Computed values

Fe1 Ir1 O4 [#13] (temperature: 300) was studied in DFT-r2SCAN (remark: without scattering by electrons or spins; metallic, and in good metals electrons carry most of the heat; the lattice part leaves out scattering by electrons, so may be too high), where its phonon thermal conductivity κ_ph in the direction where it is highest, from the Boltzmann equation with r2SCAN at 300 K equals 17.07 W/(m·K), its average LTC at 300 K excluding isotope scattering, from r2SCAN Boltzmann transport calculations equals 13.32 W/(m·K), its κ_L along a at 300 K (BTE, r2SCAN) equals 11.70 W/(m·K), its κ_lat,b (300 K, BTE, r2SCAN) equals 11.41 W/(m·K) and its c-axis lattice thermal conductivity at 300 K from the Boltzmann transport equation with r2SCAN equals 16.66 W/(m·K).

Within DFT-r2SCAN, Ge1 Se3 Y4 [#139] is found to have a theoretical density of 5.67 g/cm^3, an energy above the convex hull of competing phases of -3 meV/atom, an atomization energy per atom of 5.38 eV/atom and an electronic density of states at the Fermi level N(E_F) of 0.33 per eV per atom.

MgCdSi2As4 [I-4] was studied in r2SCAN with the gap of HSE06, with independent particles, where its Im(ñ) of the film at 193 nm equals 2.48, its n (film, λ = 193 nm) equals 1.65 and its thickness for OD 3 at 193 nm equals 43 nm.

Within DFT-r2SCAN, Si1 W2 [#140] is found to have an electrical resistivity due to phonon scattering at 300 K in the direction of highest conductivity, calculated with r²SCAN of 15.55 μΩ-cm, a resistivity ratio of the least conductive to the most conductive direction at the r2SCAN level of 1.91, a ρ_ph(77 K) from Ziman's formula with r2SCAN of 3.66 μΩ-cm, a r2SCAN relative temperature coefficient of the electron-phonon resistivity, d(ln ρ)/dT, at 300 K of 0.365 % per K, a r2SCAN Drude scattering time τ at 300 K of 6.8 fs and an intraband plasma energy at the r2SCAN level of 5.62 eV.

Within HSE06 with spin-orbit coupling where it matters, at 300 K, stannite-type CuZn2GaS4 is found to have an electron density-of-states effective mass (HSE06) of 0.20 m₀.

potassium sulfite(0001) surface [#164] was studied in r2SCAN+rVV10, where its surface energy equals 0.41 J m-2.

Within DFT-r2SCAN, Cd4 In2 O7 [#194] is found to have an average volume per atom of 15.2 A^3/atom.

Within an independent-particle absorption spectrum (r2SCAN+rVV10, shifted to HSE06's gap), chalcostibite copper antimony disulfide (gap: HSE06, wavelength: 589, thickness: 500) is found to have a computed absorption onset relative to the band gap of 0.11 eV, a n at 589 nm of 4.05 and an optical anisotropy Δn (589 nm) of 0.211.

Co3 Mg2 O8 [#2] was studied in r2SCAN+U, where its computed smallest direct gap equals 1.54 eV.

calcium oxide(10-10) surface [#194] was studied in r2SCAN+rVV10, where its surface energy equals 0.95 J m-2. When CaO (Fm-3m) is measured, the mean surface energy is 1.37 J/m² (296 K, surface enthalpy from heat of dissolution of powder, heat of solution calorimetry).

Cu1 Ga1 Hg2 S4 [#82] (temperature: 300, mass of: Hg, mass: 65.4) was studied in Boltzmann equation in the hybrid HSE06, with Hg's mass set to 65.4, where its off-diagonal share of the phonon thermal conductivity at 300 K in an HSE06 BTE calculation with the mass of one atomic species changed equals 5.45 %, its proportion of heat-carrying phonon scattering due to 4-phonon interactions at 300 K (Peierls-Boltzmann equation, HSE06 hybrid functional, one element assigned a different mass) equals 29.6 %, its κ_L-weighted median phonon MFP at 300 K (HSE06 BTE, one element's atomic mass modified) equals 102.8 nm, its κ_lat(300 K) along the a axis from the BTE with HSE06 force constants and mass substitution on one element equals 2.92 W/(m·K), its lattice thermal conductivity along the b axis at 300 K from the Boltzmann transport equation in HSE06 with the atomic mass of one element changed equals 2.92 W/(m·K) and its lattice thermal conductivity along the c axis at 300 K (BTE, HSE06) with the atomic mass of one element altered equals 2.83 W/(m·K).

The (100) surface of Sm2Pd2In [P4/mbm] was studied in DFT-r2SCAN, where its surface energy equals 1.25 J m-2.